Simulation summary

## gas-phase abstraction SiH(N(CH3)2)3 + H → SiH(N(CH2)(CH3))(N(CH3)2)2 + H2
ωB97X-D3(BJ) results
distance between the two newly bonded H atoms in the second product: 0.76 Å
Mayer BO (new H-H bond, product 2): 1.00